crystal  case  functional  remark  result
gaseous Ni(dmamp)⁻  triplet, anion of: (1-dimethylamino-2-methyl-2-propoxo)nickel  B2GP-PLYP-D3(BJ)//ωB97X-D3(BJ)  the singlet is spin-contaminated, so the true gap is probably about twice this; a ground state's spin is unsure; an electronic state is unsure  electronic energy of the singlet relative to the triplet -0.69 eV
clean Cu(111) surface after addition of 4.6 H/nm²  recoil ejection of H from the surface, outermost H atom with 3 H-Cu bonds to the surface, recoil along the outward surface normal, 0.66 nm² cell, 0 K  r²SCAN  this method missed its lab check on differences between elements' cohesive energies  frozen-atom removal energy (to take neutral H far away with every atom frozen) 2.70 eV